{"compound": "MgTe", "space_group": "Fm-3m", "method": "BLYP+D3(BJ)", "average electron effective mass [m₀]": 0.20}
{"compound": "Ti₂N₂O", "space_group": "Cmc2₁", "system": "+0.75% equibiaxial strain in (010)", "method": "PBEsol", "remark": "doubtful: the k-points may have missed a band edge, or a crossing of bands", "average electron effective mass [m₀]": 0.94}